Ti_Zn-doped Zn2SnO4 (P4122) at 6.25% site fraction, 1.5×10²¹ Ti/cm³ (periodic array of neutral dopants, site beside 6 O, at the undoped r2SCAN lattice, site symmetry 2, no spin-orbit coupling) was studied in HSE06 on r2SCAN geometries (remark: this method missed its lab check), where its calculated Δ(E_C − E_V) on doping for the host-like band edges equals -0.057 eV.
Within LAK on r2SCAN geometries, wurtzite CdS (P63mc) with I on 1.39% of the S sites (2.8×10²⁰ cm⁻³) (periodic array of neutral dopants, at the undoped r2SCAN+rVV10 lattice, no spin-orbit coupling) (remark: the same calculation in HSE06 missed its lab check) is found to have a calculated Δ(E_C − E_V) on doping for the host-like band edges of 0.006 eV.
Within TASK on r2SCAN geometries, Zn2SnO4 (P4122) with Ti on 12.5% of the Sn sites (1.5×10²¹ cm⁻³) (periodic array of neutral dopants, at the undoped r2SCAN lattice, no spin-orbit coupling) (remark: the same calculation in HSE06 missed its lab check; other states lie between the host-like edges) is found to have a calculated Δ(E_C − E_V) on doping for the host-like band edges of 0.172 eV.
Within r2SCAN, heavily doped AlP (F-43m) with 3.12% substitution of P by Te ([Te] = 7.6×10²⁰ cm⁻³) (periodic array of neutral dopants, at the undoped r2SCAN lattice, no spin-orbit coupling) (remark: the same calculation in HSE06 missed its lab check) is found to have a calculated Δ(E_C − E_V) on doping for the host-like band edges of -0.018 eV.
Within r2SCAN on r2SCAN+rVV10 geometries, HfS2 (P-3m1) with 1.04% of the S sites occupied by Br (3.1×10²⁰ cm⁻³) (bulk layered crystal, periodic array of neutral dopants, at the undoped r2SCAN+rVV10 lattice, no spin-orbit coupling) (remark: the same calculation in HSE06 missed its lab check) is found to have a calculated Δ(E_C − E_V) on doping for the host-like band edges of -0.002 eV.
Within HSE06 on r2SCAN geometries, the P-4m2 phase of GaAlAs2 with zinc substituted for 6.25% of its aluminum atoms (6.8×10²⁰ dopants per cm³) (ordered alloy, periodic array of neutral dopants, at the undoped r2SCAN lattice, no spin-orbit coupling) (remark: this method missed its lab check) is found to have a calculated Δ(E_C − E_V) on doping for the host-like band edges of -0.081 eV.
heavily doped CdTe (F-43m) with 1.56% substitution of Cd by Al ([Al] = 2.3×10²⁰ cm⁻³) (periodic array of neutral dopants, at the undoped r2SCAN+rVV10 lattice, no spin-orbit coupling) was studied in LAK on r2SCAN geometries (remark: the same calculation in HSE06 missed its lab check), where its calculated Δ(E_C − E_V) on doping for the host-like band edges equals -0.025 eV.
wurtzite CdSe (P63mc) with Cl on 6.25% of the Se sites (1.1×10²¹ cm⁻³) (periodic array of neutral dopants, at the undoped r2SCAN+rVV10 lattice, no spin-orbit coupling) was studied in TASK on r2SCAN geometries (remark: the same calculation in HSE06 missed its lab check), where its calculated Δ(E_C − E_V) on doping for the host-like band edges equals -0.134 eV.
Within r2SCAN, GaAs:Ca (F-43m, [Ca] = 1.4×10²¹ cm⁻³, 6.25% of the Ga sublattice) (periodic array of neutral dopants, at the undoped r2SCAN lattice, no spin-orbit coupling) (remark: the same calculation in HSE06 missed its lab check) is found to have a calculated Δ(E_C − E_V) on doping for the host-like band edges of 0.060 eV.
Within TASK on r2SCAN geometries, InGaZnO4 (R3m) with Sn on 6.25% of the Zn sites (7.7×10²⁰ cm⁻³) (crystal with Ga and Zn in separate layers, periodic array of neutral dopants, at the undoped r2SCAN lattice, no spin-orbit coupling) (remark: the same calculation in HSE06 missed its lab check; its carriers just fill a band of the ordered array, and might be free in a random alloy) is found to have a calculated Δ(E_C − E_V) on doping for the host-like band edges of -0.174 eV.
Within r2SCAN, heavily Ce-doped In2O3 (Ia-3) with 3.12% substitution on the In sublattice (9.5×10²⁰ cm⁻³) (periodic array of neutral dopants, site beside 6 O, at the undoped r2SCAN lattice, site symmetry 2, no spin-orbit coupling) (remark: the same calculation in HSE06 missed its lab check; another form is close in energy, and other methods may prefer it; dopant states pin the Fermi level, so the carrier count is an estimate) is found to have a calculated Δ(E_C − E_V) on doping for the host-like band edges of 0.140 eV.
2H-stacked WSe2 (P63/mmc) in which osmium substitutes for 4.17% of the tungsten atoms (impurity density 6.7×10²⁰ cm⁻³) (bulk layered crystal, periodic array of neutral dopants, at the undoped r2SCAN+rVV10 lattice, site symmetry mm2, no spin-orbit coupling) was studied in TASK on r2SCAN+rVV10 geometries (remark: not checked against measurements; other states lie between the host-like edges), where its calculated Δ(E_C − E_V) on doping for the host-like band edges equals 0.095 eV.
heavily doped CdTe (F-43m) with 1.56% substitution of Te by Cl ([Cl] = 2.3×10²⁰ cm⁻³) (periodic array of neutral dopants, at the undoped r2SCAN+rVV10 lattice, no spin-orbit coupling) was studied in LAK on r2SCAN geometries (remark: the same calculation in HSE06 missed its lab check), where its calculated Δ(E_C − E_V) on doping for the host-like band edges equals -0.069 eV.
InAs:Pb (F-43m, [Pb] = 1.1×10²¹ cm⁻³, 6.25% of the In sublattice) (periodic array of neutral dopants, at the undoped r2SCAN+rVV10 lattice, no spin-orbit coupling) was studied in r2SCAN (remark: not checked against measurements; the doped cell's gap is inverted; its carriers are neither clearly free nor bound), where its calculated Δ(E_C − E_V) on doping for the host-like band edges equals -0.202 eV.